Computed values

## ordered Zn₀.₅Cd₀.₅In₂Se₄ in C2, no. 5, +1% uniaxial strain along [001]
PET-MAD-S 1.6 (machine-learned potential) results
average volume per atom: 28.5 Å³ per atom

## ordered ZnS₀.₇₅Se₀.₂₅ in P3m1, no. 156, +2% uniaxial strain along [11-20]
GGA-PBEsol results
mean lateral strain ε_lat: -0.603 %

## ordered Ba₀.₅Sr₀.₅TiO₃ in Pm, no. 6, at 4 GPa
GGA-PBE results
average volume per atom: 12.5 Å³ per atom

## InAl5N5P in P3m1
DFT-LDA results
near-Fermi-level density of states (DOS, window half-width ≈ 0.4 eV): 0.056 states/eV per atom

## YSi2TaO8 in I-4m2, +3% shear strain between [001] and [110]
GGA-PBEsol results
remark: without LO-TO splitting
highest optical phonon frequency at Γ: 1050 cm^-1

## Y₂CdSe₄ in P6̄m2, no. 187, at 1.5 GPa
PET-MAD-S 1.6 (machine-learned potential) results
average volume per atom: 32.0 Å³ per atom

## NbW₅IrPt in Pmm2, no. 25
r²SCAN results
calculated density: 18.26 g cm⁻³
average distance from each atom to its closest neighbor: 2.572 angstrom
lattice parameter along the a axis: 5.035 angstrom
b-axis length: 5.036 angstrom
c lattice constant: 5.019 angstrom
⟨d_NN⟩ (W site, 14-fold coordination): 2.922 angstrom

## TeSe₅ in C2, no. 5
PET-OMAD-S (machine-learned potential) results
average volume per atom: 25.3 Å³ per atom